{"formula": "LaAgS2O8", "sg": "P-3m1, No. 164", "xc": "DFT-PBEsol", "median photon energy of the optical transitions [eV]": 10.27}